With rVV10, we obtain for WPtSe4 (#10) a ⟨d⟩ from the W site to its 6 NNs of 2.582 Å.
With GGA-PBEsol, we obtain for WSnGe2O8 (#10) a ⟨d⟩ from the W site to its 6 NNs of 2.017 Å.
With GGA-PBE, we obtain for Hf2W5N7 (#12) a ⟨d⟩ from the W site to its 6 NNs of 2.224 Å.
Calculations on WGeSi2O8 (C2/m) with GGA-PBEsol yield a ⟨d⟩ from the W site to its 6 NNs of 1.972 Å.
With PBE+D3(BJ), we obtain for Sn2W2S7Se (#6) a ⟨d⟩ from the W site to its 6 NNs of 2.428 Å.
With GGA-PBEsol, we obtain for Ge4WSnO8 (P2/m) (remark: doubtful) a ⟨d⟩ from the W site to its 6 NNs of 2.019 Å.
Calculations on Ta5WC6 (#12) with GGA-PBEsol yield a ⟨d⟩ from the W site to its 6 NNs of 2.209 Å.
With r²SCAN, we obtain for WV3O8 (#12) a ⟨d⟩ from the W site to its 6 NNs of 1.918 Å.